Simulation summary

Formula	Space group	Functional	Elastic shear modulus [GPa]	Modulus of elasticity [GPa]	Poisson ratio (ν)	Density [g/cm^3]	K [GPa]	Universal anisotropy index A^U
Pt4Sc4Y3	Immm	r²SCAN	20.9	58.6	0.40	8.39	98.3	0.63
BaBi6O20As4	P-1	r²SCAN	30.0	76.0	0.27	7.18	53.2	0.90